Calculated properties

melt-quenched amorphous Ge33.33O66.67, Co dopant on a Ge site (CoGe), site-averaged, E_F at VBM, μ from fcc Co and elemental Ge / r2SCAN (remark: the same calculation in HSE06 failed its lab check; a learned potential made the glass) / formation energy of the defect with charge +1 3.06 eV / formation energy of the defect with charge 0 3.25 eV / formation energy of the defect with charge -1 5.48 eV / formation energy of the defect with charge -2 9.52 eV